Simulation summary

crystal, system, functional, remark, N 1s XPS binding energy referred to the vacuum level of the surface before adsorption and calibrated to a single measured peak [eV]
"bare Si(100), with buckled dimers (p(2×2))", "N atom (in C6H16NSi; bonded to 2 C and Si, and to Si of the surface) of reacted SiH3(NiPr2) (split into C6H16NSi (on Si) and H (on Si)), coverage 0.85 per nm²", r²SCAN ΔSCF on r²SCAN+rVV10 geometries, "its lab check passed, but had no case like this; other products may be lower", 405.01